DFT results

crystal	theory	remark	rate constant kex(25 °C) per path for exchange with a surface atom [s⁻¹]	rate constant kex(100 °C) per path for exchange with a surface atom [s⁻¹]	rate constant kex(250 °C) per path for exchange with a surface atom [s⁻¹]	rate constant kex(400 °C) per path for exchange with a surface atom [s⁻¹]
single Mo adatom on the Cu(100) surface alloy with 25 at.% Ga in the outermost layer	transition-state theory on r2SCAN+rVV10	not checked against measurements; the adatom is metastable, as it's lower once it enters or rearranges the surface; the added element's arrangement is assumed; the prefactor is assumed, and may be tenfold off	130	15000	3.5e+06	7e+07
a single Mo adatom on Mo(110) with Cr in a quarter of its top layer	transition-state theory on PBEsol	not checked against measurements; the added element's arrangement is assumed; the prefactor is assumed, and may be tenfold off	1.5e-15	4.3e-10	0.00070	2.0